| Compound | Space group | Case | Functional | Remark | ΔEf [eV] |
|---|---|---|---|---|---|
| La3Pd2Ag | R-3c | neutral Ag-on-Pd antisite, 24-atom cell, from the pure elements | HSE06 | doubtful: it includes the strain energy of another functional's geometry | 1.57 |
| Sr3La3Si4 | C2, #5 | neutral V_Sr (12-fold site), 30-atom supercell, elemental reference states | PBEsol | - | 1.68 |
| NaCd2GaO4 | I-42m, #121 | neutral V_Na, 40-atom supercell, elemental reference states | r2SCAN | - | 4.56 |
| Ta5Mo3 | Pmm2, #25 | neutral V_Mo (next to 4 Mo and 4 Ta), supercell size: 32 atoms, chemical potential limit: Mo-rich | MS-PBEl | doubtful: it includes the strain energy of another functional's geometry | 3.89 |
| Ga3PAsSb | P-4m2, #115 | neutral P_As, 24-atom supercell, elemental reference states | HSE06 | doubtful: it includes the strain energy of another functional's geometry | -0.02 |
| Ru2CoNi2Al5 | P4/mmm, #123 | neutral Al_Ni, 40-atom supercell, elemental reference states | PBEsol | doubtful | 1.51 |
| Pu2Ni2In | P4/mbm, #127 | neutral Ni_Pu, 30-atom supercell, elemental reference states | LDA | not the ground state; doubtful: it includes the strain energy of another functional's geometry | 1.64 |
| ordered In0.2Ga0.2Al0.6P | Cm, #8 | neutral H_i, 30-atom supercell, elemental reference states | r2SCAN | - | 1.95 |
| Y2AgGe2 | P4/mbm | neutral N interstitial, 30-atom cell, from the pure elements | BEEF-vdW | doubtful: it includes the strain energy of another functional's geometry | -0.95 |
| CrMnFeGa | F-43m, #216 | neutral Cr_Mn, 32-atom supercell, elemental reference states | r2SCAN | doubtful: the cells may be in different spin or electronic states, so their differences needn't come from the stated change | -0.96 |
| TaRhCoZn | I-4m2, #119 | neutral Co_Rh, 32-atom supercell, elemental reference states | MACE-MPA-0 (machine-learned potential) | - | 0.74 |
| Rb2LiAlH6 | P-3m1, #164 | neutral V_Li, 60-atom supercell, elemental reference states | SevenNet-l3i5 (machine-learned potential) | - | 1.26 |
| LaAg4Sn | F-43m, #216 | neutral V_La, 24-atom supercell, elemental reference states | OFR2 | doubtful: it includes the strain energy of another functional's geometry | 1.91 |
| NbMo3Se6Te2 | P3m1, #156 | neutral V_Mo (site 2 of 3), 36-atom supercell, elemental reference states | PET-OMat-S (machine-learned potential) | doubtful: it includes the strain energy of another functional's geometry | 3.41 |
| TaMoSe3Te | Pmm2, #25 | neutral V_Mo (next to 4 Se and 2 Te), 24-atom supercell, elemental reference states | HSE06 | doubtful: it includes the strain energy of another functional's geometry | 2.77 |
| Ca2PtAl3 | R-3m, #166 | neutral C_i, 24-atom supercell, elemental reference states | rev-vdW-DF2 | doubtful: it includes the strain energy of another functional's geometry | 2.12 |